First-principles data

gas-phase reaction TaCl(NH2)4 → TaCl(NH2)3 + NH2 by ωB97M(2)//PBE0-D3(BJ) (remark: not checked against measurements) => bond dissociation enthalpy (BDE) at 298 K 371.2 kJ/mol
reaction Ru(acac)2(CO)2(g) + 2 SiH4(g) → Ru(s) + 2 SiH3OC(CH3)(CHC(CH3)(O))(g) + 1/2 C2H4(g) + CO2(g), acac: acetylacetonate by optB88-vdW//rev-vdW-DF2 (remark: this method missed its lab check, putting depositions too far uphill) => electronic reaction energy ΔEr -0.76 eV, Gibbs free energy of reaction at 200 °C and 1 bar partial pressure of each gas -1.07 eV, Gibbs free energy of reaction at 300 °C and 1 bar partial pressure of each gas -1.16 eV, Gibbs free energy of reaction at 400 °C and 1 bar partial pressure of each gas -1.26 eV
bare (110)-oriented tungsten surface, C atom (in C6H5CoO; bonded to H, 2 C and Co; one of 5 alike) of the adsorbed product of the step CoCp(CO)2 → Co(C5H5)(CO)* + CO*, 0.88 nm⁻² coverage by r²SCAN on r²SCAN+rVV10 geometries (remark: the product may have lower forms) => ground-state Bader charge of C -0.16 e, net Bader charge of the core-ionized carbon atom, core-hole charge included -1.25 e, Bader electron gain ΔN of the adsorbate in response to core ionization (overestimates the transferred charge) 0.78, highest minus lowest initial-state C 1s core-level shift (CLS) among like atoms 0.25 eV
fluorinated wurtzite ZnO(10-10), with 11.9 F per nm², ligand transfer F* + Al(CH3)3 → CH3* + AlF(CH3)2, which hands CH3 to a top Zn atom (originally bonded to 4 F and 1 O; already with 1 CH3 in place of as many F; already 4.5 Å from its original site), 1.34 nm² cell by HSE06-D3(BJ)//r²SCAN+rVV10 (remark: r2SCAN+rVV10 missed its lab check on barriers; a higher saddle may lie on the way; a lower path may exist; the barrier may be largely the molecule's release from another site; the surface is metastable, as it has a lower form) => activation energy Ea, referenced to the adsorbed state 1.04 eV, saddle-point energy relative to the separated reactants -0.89 eV, Ea,rev (from an intermediate) 0.25 eV, overall activation barrier including product desorption (maximum energy increase from any state to a subsequent one) 1.53 eV
zinc blende SiGe (F-43m, #216), V_Ge-F_i complex, ordered alloy, total magnetic moment 0 μB for q = +1 and 1 μB for q = 0 by DD-r²SCAN (remark: the same atoms are lower as another defect; one charge is never the lowest (negative U); such values missed their lab check) => vertical emission energy for radiative electron capture at charge state +1 0.85 eV, vertical excitation energy from the VBM to the defect level, initial charge state +1 0.25 eV
interstitial O in amorphous In-Ga-Zn-O with an In:Ga:Zn atomic ratio of 3:2:1, at a site where it rests at charge 0 as a peroxide ion, with O bonded to Zn at 2.10 Å, In at 2.13 Å, In at 2.37 Å, and O bonded to Ga at 2.08 Å, In at 2.27 Å, In at 2.58 Å, Fermi level at the conduction band minimum, against ½O2 by DD-PBE0 (remark: a learned potential made the glass; not checked against measurements, and a related check on crystals missed; a single hole may be bound too weakly; one site in one model) => E^f (q = -1) 0.48 eV
amorphous multicomponent oxide with In, Ga and Zn cations in a mole ratio of 1:4:1, O atom (bonded to 3 Ga; to 4 Ga without the defect; 2.64 Å from the defect) at an O vacancy holding two H (charge +2; as one H on metal and a hydroxyl; the missing O was bonded to 3 Ga; nearest metals Ga at 1.8 Å, Ga at 2.4 Å, Ga at 2.8 Å, Ga at 2.9 Å and Ga at 3.1 Å) by LAK on r²SCAN geometries (remark: such values missed their lab check; a learned potential made the glass) => ¹⁷O C_Q -2.48 MHz
non-crystalline In-Zn oxide of metal composition In:Zn = 1:1, O atom (neighbours In at 1.97 Å (which has 5 O), In at 2.08 Å (6 O), In at 2.12 Å (6 O); 3.8 Å from the defect) at an O vacancy (charge +2; the missing O was bonded to 3 In and 1 Zn; nearest metals In at 2.1 Å, Zn at 2.5 Å, In at 2.6 Å, In at 2.6 Å and In at 3.5 Å) by r²SCAN (remark: such values missed their lab check; a learned potential made the glass; includes a lasting rearrangement of the glass) => ¹⁷O C_Q 6.47 MHz, η (EFG) 0.42
gaseous VCl3(NMe2)⁺, singlet, cation of: trichloro(dimethylamido)vanadium by ωB97M-V//ωB97X-D3(BJ) => E(triplet) − E(singlet) 0.43 eV
HfCoP (Pnma, #62), at the r2SCAN equilibrium geometry, lattice constants ordered b < a < c by r²SCAN (remark: its Fermi surface is small, so slight doping could change this greatly) => ballistic-limit conductance per cross-sectional area, current crossing the (111) plane 0.0554 ×10¹⁵ S/m²
isolated neutral O–I atom pair, energies in the center-of-mass system, collision at zero impact parameter, lowest state found by scalar-relativistic Hartree-Fock (remark: not checked against measurements) => turning-point distance for a collision energy of 1 eV 1.660 Å, turning-point distance for a collision energy of 3 eV 1.535 Å, turning-point distance for a collision energy of 10 eV 1.358 Å, turning-point distance for a collision energy of 30 eV 1.172 Å, turning-point distance for a collision energy of 100 eV 0.940 Å, turning-point distance for a collision energy of 300 eV 0.698 Å
1H-TaS2 monolayer, free-standing, with one top-side S point vacancy and one Cr atom, at its adsorption site for approach from above, sheet supercell of 47 atoms by rev-vdW-DF2 => electron work function at the surface on the atom's side 5.66 eV
fluorine impurity at the Σ5 (210)[001] symmetric tilt boundary in fcc copper, sitting substitutionally on Cu positions, solute excess counted as 1.17 solute atoms per nm² by r²SCAN => minimum F-Cu distance 1.98 Å, Bader charge of the F solute -0.77 e, additional expansion perpendicular to the boundary plane vs. the clean boundary -0.02 Å
transition state of the gas-phase reaction MoH2Cp2 + Si(OH)(NH2)3 → MoH(OSi(NH2)3)Cp2 + H2, singlet path; second reactant: a molecular model of a silanol on nitride; surface modeled: silicon nitride by ωB97X-D3(BJ) => forming H–H bond length 0.80 Å, Mayer bond order (MBO) of the H–H bond being formed 0.76
the gas-phase reaction Si(OCH3)3(CH2CH2CH3) + SiH3NHSiH3 → Si(OCH3)2(N(SiH3)2)(CH2CH2CH3) + CH3OH, second reactant: a molecular model of an imide bridge; surface modeled: silicon nitride by transition-state theory with Eckart tunneling on ωB97M-V//ωB97X-D3(BJ) (remark: not checked against measurements) => log10 k at 100 °C (high-pressure limit, k in cm³ molecule⁻¹ s⁻¹) -35.5, log10 k at 200 °C (high-pressure limit, k in cm³ molecule⁻¹ s⁻¹) -31.6, log10 k at 300 °C (high-pressure limit, k in cm³ molecule⁻¹ s⁻¹) -29.0, log10 k at 400 °C (high-pressure limit, k in cm³ molecule⁻¹ s⁻¹) -27.2
Cu substituting for Co at the Σ5 (310)[001] symmetric tilt grain boundary in fluorite CoSi2, solute coverage of 1.12 nm⁻² by r²SCAN + Landauer transport (remark: this method missed its lab check on pure metals' clean boundaries; a lower structure may exist; may not be converged) => ΔγGB (specific resistance change from the clean GB) 0.030 fΩ m², RA product 2.38 fΩ m², average electron reflection coefficient 65.5 %, conductance per area from the Landauer formula 0.2746 ×10¹⁵ S/m²
Cd-doped rocksalt ZnO with 8.33% of the cation sites substituted, zero stress, one Zn44Cd4O48 special quasirandom structure (SQS) by PBEsol (remark: not checked against measurements) => unit-cell parameter a 4.305 Å
rutile-type TiO2(110) slab with 1.7 HF per nm² adsorbed on its originally bare surface, 1.15 nm^2 surface supercell by r²SCAN+rVV10 (remark: a rebuilt layer, which a real surface needn't reach; from a provisional projection; sensitive to the slab's thickness) => baseline mean ICOHP per surviving Ti–O back bond, prior to modification, surface Ti that goes on to bond 1 added F -4.09 eV, bond-averaged ICOHP for intact back bonds from surface Ti with 1 added F to neighboring O, after modification -4.21 eV
Ni_Al in IrAl(110) (Al/Ir-terminated, site depth 2.2 Å) by r²SCAN+rVV10 on rescaled rev-vdW-DF2 geometries (remark: the same calculation in rev-vdW-DF2 missed its lab check on pure metals) => substitutional formation energy referenced to ferromagnetic solid Ni and to solid Al 2.48 eV, segregation energy ΔE_seg referenced to a like site 4.4 Å beneath the surface (negative values favour this site) -0.07 eV
gas-phase reaction MoO2Br2 + Si(NH2)(OSiH3)3 → MoO(NHSi(OSiH3)3)(OH)Br2, second reactant: a molecular model of an amino group on oxide; surface modeled: silicon oxynitride by transition-state theory with Eckart tunneling on PBE0-D3(BJ)//ωB97X-D3(BJ) (remark: not checked against measurements; another of the model's groups binds in the highest saddle, which may lie too low) => log10 k at 100 °C (high-pressure limit, k in cm³ molecule⁻¹ s⁻¹) -28.0, log10 k at 200 °C (high-pressure limit, k in cm³ molecule⁻¹ s⁻¹) -26.0, log10 k at 300 °C (high-pressure limit, k in cm³ molecule⁻¹ s⁻¹) -24.6, log10 k at 400 °C (high-pressure limit, k in cm³ molecule⁻¹ s⁻¹) -23.5
adsorbed (CH3)3CNH2 on Ir(111) with preadsorbed F at 11.6 atoms/nm², cell cross-section 1.03 nm^2 by rev-vdW-DF2 => shortest interfacial H–Ir bond, adsorbate H to surface Ir 1.94 Å, shortest interfacial N–Ir bond, adsorbate N to surface Ir 2.13 Å, d_max(C-C) within the adsorbate 1.54 Å, length of the C–H bond in the adsorbed state 1.15 Å, length of the C–N bond in the adsorbed state 1.52 Å
formation of [SiCl3]⁻ and rearranged [SiCl3CH2]⁺ from CH2(SiCl3)2(g) by an electron-impact ion-pair process, parent molecule: bis(trichlorosilyl)methane by r²SCAN-D4//ωB97X-D3(BJ) (remark: not checked against measurements) => minimum energy thermochemically required for the reaction at 0 K 9.62 eV
gas-phase formation of Rh(CH2CHCH2)2Cl and SiCl3CH2CHCH2 from Rh(CH2CHCH2)3 and SiCl4 via ligand exchange by ωB97X-D3(BJ) => Δ‡S at 298 K and 1 bar (singlet PES, referenced to separated reactants) -181.6 J/(mol K), ΔZPVE from the separated reactants to the singlet TS 2.8 kJ/mol
one V atom on suspended single-layer h-BN with a double vacancy, at the saddle point for penetration through the sheet by r²SCAN+rVV10 => atom–sheet distance, measured from the sheet's mid-plane 0.20 Å, atoms-in-molecules (AIM) charge on V 1.35 e, Hirshfeld magnetic moment of V 2.30 μB, total magnetic moment 3 μB, shortest V-N distance 1.86 Å, shortest V-B distance 2.08 Å
the reaction CH3C(CH2)N* + O* → CH3C(CH)N* + OH* on Mo(110) by RPBE//rev-vdW-DF2 (remark: not checked against measurements) => ΔE_rxn (species adsorbed separately) 0.72 eV
model native oxide of Cu: Cu2O(100), bridging OH coverage 5.6 per nm², reaction [C4H9S]* + Ru(EtCp)2 → EtCp* + [C4H9S]Ru(EtCp) (Ru(EtCp)2 = bis(ethylcyclopentadienyl)ruthenium) at a full inhibitor layer of butanethiol (bound by BuSH + OH* → C4H9S* + H2O; 5.6 per nm²), simulation cell cross-section 1.43 nm² by r²SCAN+rVV10 (remark: not checked against measurements; a surface atom is drawn up, over an unknown barrier; an inhibitor lifts off the surface, over an unknown barrier; from a constrained structure, not a true saddle) => ΔE‡ relative to the separated reactants 5.67 eV
amorphous multicomponent oxide with In, Ga and Zn cations in a mole ratio of 4:2:3, In atom (with a share of the trapped electrons; neighbours O at 2.04, 2.13, 2.21 and 2.25 Å; nearest metal In at 2.81 Å; 2.24 Å from the defect) at an O vacancy (charge 0; the missing O was bonded to 4 In; nearest metals In at 2.2 Å, In at 2.2 Å, In at 2.4 Å, In at 2.4 Å and In at 3.1 Å) by r²SCAN (remark: a learned potential made the glass) => increase in s-electron count within the atomic sphere relative to the same atom without the defect 0.13
gas-phase reaction Zr(MeCp)(OMe)3 → Zr(MeCp)(OMe)2 + OMe by a collision-limit estimate on ωB97M(2)//PBE0-D3(BJ) (remark: not checked against measurements) => log10 of an upper bound on the high-pressure rate constant in s⁻¹ at 200 °C -29.6, log10 of an upper bound on the high-pressure rate constant in s⁻¹ at 300 °C -21.0, log10 of an upper bound on the high-pressure rate constant in s⁻¹ at 400 °C -15.0
the third transition state in the aqueous cleavage of the Si-N bond of Si(NH2)F2-NH2 (a cluster model of silicon nitride) by HF2⁻, 3 further explicit waters, etchant at 1 mol/L, associative path; at this point: Si-F forms by ωB97M-V/SMD//B3LYP-D4 => Si–N(leaving group) Wiberg bond index 0.46, IAO partial charge of the central Si 1.94 e, IAO charge on the leaving N -0.77 e, WBI(Si–F, forming) 0.13
amorphous Si3N4 with surface concentrations [F] = 4.3 nm⁻² and [NH] = 4.3 nm⁻², etch step (*N)3SiF + CHF3(g) → (*N)2SiF2 + *N(CHF2) (CHF3 breaking the Si-N back bond), central Si with r(Si–F) = 1.58 Å and r(Si–N) = 1.73, 1.77, 1.80 Å before reaction, scissile bond 1.73 Å, A_cell = 1.16 nm² by transition-state theory on r²SCAN+rVV10 (remark: this method missed its lab check on barriers; a lower path may exist; its edge-sharing tetrahedra may be unusually reactive; one patch of a glass that a learned potential made; one site of one small amorphous model; the surface is metastable, as it has a lower form) => log10 of the reaction rate per free site in s⁻¹ from the gas phase at 1 Torr and 25 °C -44.2, log10 of the reaction rate per free site in s⁻¹ from the gas phase at 1 Torr and 250 °C -24.3, log10 of the reaction rate per free site in s⁻¹ from the gas phase at 1 Torr and 600 °C -13.6, log10 of the elementary-step rate constant in s⁻¹ from the adsorbed state at T = 25 °C -39.0, log10 of the elementary-step rate constant in s⁻¹ from the adsorbed state at T = 250 °C -17.1, log10 of the elementary-step rate constant in s⁻¹ from the adsorbed state at T = 600 °C -5.4
the 180° domain wall on (10-10) in wurtzite GaN, the zigzag inversion boundary IDB*, at +3% biaxial strain across the polar axis by PBEsol (remark: not checked against measurements) => domain wall energy 265 mJ/m², activation energy per unit area for moving the entire domain wall one step 423.9 mJ/m², domain-to-domain polarization change, ΔP 246.4 μC/cm²
adsorbed HCHO on TMS-capped α-cristobalite SiO2(101), 2.4 O-TMS/nm² and 2.4 OH/nm², coverage 0.61 per nm², reacted: C2H5O (with CH3 from the surface, on Si) by r²SCAN+rVV10 (remark: not checked against measurements; one of several forms of this termination; other products may be lower) => energy change on reactive adsorption of the gas-phase molecule (negative if exothermic) -2.40 eV